Simulation summary

compound	space group	functional	result
NbIrSe₄	Cm	r²SCAN+rVV10	mean atoms-in-molecules (AIM) charge on Ir 0.09 e; mean atoms-in-molecules (AIM) charge on Nb 1.69 e; mean atoms-in-molecules (AIM) charge on Se -0.45 e
Co2TaAl	Fm-3m	r2SCAN meta-GGA	bulk elastic modulus 215 GPa
Ta₃Ge	P4₂/n	r2SCAN meta-GGA	mean Ta Bader volume 16.9 Å3; mean Ge Bader volume 18.2 Å3
CaNiTi₂O₆	C2/c	r²SCAN+U	magnetization 0.19 T
Y3As2	Pnma	r²SCAN+rVV10	Drude plasma energy ħΩ_p 1.36 eV; rms electron group velocity at E_F 2.08 ×10⁵ m/s; bulk resistivity × electron mean free path 58.6 ×10⁻¹⁶ Ω m²; min. plasma freq. 1.04 eV; max. plasma freq. 1.83 eV; ρλ product along the best axis 34.7 ×10⁻¹⁶ Ω m²
cubic CsHgCl3	Pm-3m	r²SCAN+rVV10	Im ε_inter at ħω = 3 eV 1.2; Im ε_inter at ħω = 5 eV 1.9
HfTiCuAu	P4mm	r2SCAN meta-GGA	heat of formation -0.34 eV atom⁻¹
TlFe₃Te₃	P2₁/m	r2SCAN meta-GGA	mean atoms-in-molecules (AIM) charge on Tl 0.49 e; mean atoms-in-molecules (AIM) charge on Fe 0.38 e; mean atoms-in-molecules (AIM) charge on Te -0.54 e